First-principles data

Within HSE06, an interstitial N2 molecule in amorphous In-Ga-Zn oxide (In:Ga:Zn = 5:1:6) (mean over sites beside voids, Fermi level at the conduction band minimum, against N2 gas) (remark: a learned potential made the glass; not checked against measurements; without dispersion) is found to have a formation energy in charge state 0 of 1.48 eV.
adsorbed SiCl2N(CH3)2 on Ni/Si-terminated NiSi(111) was studied in r2SCAN+rVV10//rev-vdW-DF2 (remark: the same calculation in rev-vdW-DF2 missed its lab check), where its E_form relative to CH4, NH3, SiH4, HCl and H2 gases equals -2.05 eV.
Rh(CH3CH(CH2)CH3)F adsorbed on Al/Rh-terminated RhAl(110) was studied in r2SCAN+rVV10//rev-vdW-DF2 (remark: the same calculation in rev-vdW-DF2 missed its lab check), where its formation energy taking Rh(s), CH4(g), HF(g) and H2(g) as the reference states equals 2.42 eV.
Within r²SCAN, the O-site F dopant in a-InGaZnO4 (3 K/ps quench) (original O coordination: 1 Zn at 1.96 Å, 1 Ga at 2.02 Å, 2 In at 2.19 and 2.26 Å, electron chemical potential at the CBM, referred to half a molecule each of F2 and O2) (remark: a learned potential made the glass; not checked against measurements; one site in one model; in a larger cell the conduction band may take its electrons) is found to have a formation energy in charge state -1 of 0.60 eV.
CH3CC(ads) on N-precovered Ru(0001) with an N areal density of 3.9 × 10^14 cm⁻² (supercell area of 1.02 nm²) was studied in optB88-vdW//rev-vdW-DF2 (remark: the same calculation in rev-vdW-DF2 missed its lab check on clean surfaces; the search may have missed a lower arrangement of the layer), where its formation energy (reference species: CH4(g), H2(g)) equals 2.95 eV and its change in adsorbate binding energy from the clean surface (positive = weakened, negative = strengthened) equals 0.61 eV.
Within HSE06, O-vacancy defect near the interface between SiO2 and Si(001) (3.1 Å into a-SiO2 from interface 2, 2 Si neighbors, EF = E_VBM(Si), O2 molecule reference) (remark: one site in one model; the defect moves or rebonds away from this site; not checked against measurements) is found to have a defect formation energy in charge state -1 of 8.33 eV and a defect formation energy in charge state -2 of 10.63 eV.
adsorbed C atom on I-precovered Rh(111), I precoverage 4.0 × 10¹⁴ cm⁻² (supercell area of 1.01 nm²) was studied in r2SCAN+rVV10//rev-vdW-DF2 (remark: the same calculation in rev-vdW-DF2 missed its lab check on clean surfaces; the slab's lower magnetic state isn't used), where its formation energy (reference species: CH4(g), H2(g)) equals 1.88 eV and its change in adsorbate binding energy from the clean surface (positive = weakened, negative = strengthened) equals 0.48 eV.
Within rev-vdW-DF2, Mo((CH3)3CN)2(CH3NCH2)(N(CH3)2) adsorbed on Mo(110) precovered with 14.3 Si per nm² (supercell area of 1.75 nm²) (remark: this method missed its lab check on clean surfaces; the surface itself rearranges; an adsorbed state may be short-lived) is found to have a formation energy taking Mo(s), CH4(g), NH3(g) and H2(g) as the reference states of 8.46 eV and a change in adsorbate binding energy from the clean surface (positive = weakened, negative = strengthened) of 2.81 eV.
Within optB88-vdW//rev-vdW-DF2, CH3CH2CH adsorbed on the Ir (111) facet (remark: the same calculation in rev-vdW-DF2 missed its lab check) is found to have a formation energy (reference species: CH4(g), H2(g)) of 1.63 eV.
MoO adsorbed on Si-terminated Mo5Si3(110) was studied in RPBE//rev-vdW-DF2 (remark: the same calculation in rev-vdW-DF2 missed its lab check), where its formation energy E_f with respect to solid molybdenum and gaseous H2O and H2 equals 0.17 eV.
MoBr2 adsorbate on Mo3Si(110), Si-terminated was studied in RPBE//rev-vdW-DF2 (remark: the same calculation in rev-vdW-DF2 missed its lab check), where its formation energy E_f with respect to solid molybdenum and gaseous HBr and H2 equals -1.66 eV.
Cl on O's site in amorphous In-Ga oxide (In:Ga = 1:1) (mean over sites, Fermi level at the conduction band minimum, against ½Cl2 and ½O2) was studied in r²SCAN (remark: a learned potential made the glass; not checked against measurements), where its formation energy in charge state +1 equals 1.90 eV.
AlH2* on γ-TiAl(110) with Al termination was studied in rev-vdW-DF2 (remark: this method missed its lab check; some starts fell apart, so it may be short-lived), where its formation energy with respect to solid Al and gas-phase H2 equals -0.49 eV.
an O vacancy holding one H in amorphous In-Ga-Zn oxide (In:Ga:Zn = 1:1:4) (mean over sites, Fermi level at the conduction band minimum, against ½O2 and ½H2) was studied in HISS (remark: a learned potential made the glass; not checked against measurements), where its formation energy in charge state +1 equals 3.77 eV.
Within optB88-vdW//rev-vdW-DF2, Ta(HBr)(NH2)Br3/ε-TaN(10-11) (N-terminated surface) (remark: the same calculation in rev-vdW-DF2 missed its lab check) is found to have a formation energy taking Ta(s), HBr(g), NH3(g) and H2(g) as the reference states of -7.61 eV.
N on O's site in amorphous In-Ga-Zn oxide (In:Ga:Zn = 4:2:3) (mean over sites, Fermi level at the conduction band minimum, against ½N2 and ½O2) was studied in r²SCAN (remark: a learned potential made the glass; not checked against measurements, and a related check on crystals missed), where its formation energy in charge state +1 equals 5.35 eV and its formation energy in charge state -1 equals 4.18 eV.